formula, space group, theory, atomic volume [Å^3/atom]
InGaAl2N4, P-42m, DFT-PBEsol, 12